First-principles data

Compound; Symmetry; System; Theory; Remark; Result; experimental value
orthorhombic Ag₃Sn; -; -; DFT-PBEsol; -; enthalpy of formation -0.05 eV per atom; formation enthalpy = -16.7 kJ/mol (ε, 298 K, nominal composition Ag0.744Sn0.256, tin solution calorimetry)
fluorite-type PtAl₂; Fm3̄m; -; DFT (r2SCAN); -; "near-Fermi-level density of states (DOS, window half-width ≈ 0.4 eV) 0.377 states/eV per atom; VRH shear modulus G 44.33 GPa; VRH-averaged elastic modulus E 120.4 GPa; elastic stiffness c11 191.4 GPa; elastic stiffness c12 117.1 GPa; elastic stiffness c44 49.89 GPa"; -
Mn2Cu5Ni5; Pmc21; 2 + 2 superlattice; hybrid DFT (HSE06); -; computed energy gap 0.00 eV; -
Sr2Ni4GaGe; Pmm2; 1 + 1 superlattice; DFT-PBEsol; doubtful: the average over energy may be far from the value at the Fermi level itself, and can even change the other way; near-Fermi-level density of states (DOS, window half-width ≈ 0.4 eV) 0.492 states/eV per atom; -
PbSe2; Pnnm; -; rSCAN; -; median of the optical transition energies 3.289 eV; -
CaIrPtSiGe; P21/m; 2 + 2 superlattice; SevenNet-0 (machine-learned potential); -; "VRH shear modulus G 23.91 GPa; VRH-averaged elastic modulus E 67.38 GPa; ν_VRH 0.409; aggregate compressional wave velocity VP 3.996 km s⁻¹; speed of sound (shear waves, polycrystal) 1.569 km s⁻¹; Debye temperature from elastic constants 201.8 K"; -
YNi2Sb; P63/mmc; -; AM05; -; computed energy gap 0.00 eV; -
Ag₂AsPSe₂; P2₁/m; 1 + 1 superlattice; PET-MAD-S 1.6 (machine-learned potential); -; bulk modulus B0 46 GPa; -
NbTiMoCo; P4mm; -; RPA@r2SCAN; -; enthalpy of formation -0.12 eV per atom; -
WC-type MoP; -; -; RPA@r2SCAN; -; enthalpy of formation -0.67 eV per atom; -
BaAg₂SbAs; I4mm; 1 + 1 superlattice; SCAN; -; near-Fermi-level density of states (DOS, window half-width ≈ 0.4 eV) 0.358 states/eV per atom; -
PbGe₅; P2₁/m; -; DFT (r2SCAN); -; near-Fermi-level density of states (DOS, window half-width ≈ 0.4 eV) 0.079 states/eV per atom; -
Rh2BiSbS2; P21; 2 + 2 superlattice; MACE-MPA-0 (machine-learned potential); -; Debye temperature from elastic constants 317.2 K; -
NbW₂Al; P4/mmm; -; DFT (r2SCAN); -; "length of lattice vector a 4.308 Å; unit-cell edge length c 3.466 Å; density 12.59 g/cm³; avg. NN distance rNN 2.765 Å; average distance from W to its 14 nearest neighbors 2.945 Å"; -
ordered Zr₀.₅Hf₀.₂₅Ti₀.₂₅Si; P2₁; 2 + 2 superlattice; PET-MAD-S 1.6 (machine-learned potential); -; bulk modulus B0 134 GPa; -
CrMnAs₂; Pmn2₁; -; HSE12; -; computed energy gap 0.00 eV; -